Hf2Se3Te (P3m1), -0.75% uniaxial strain along [1-100]; HSE06+D3(BJ); calculated E$_{gap}$ 0.00 eV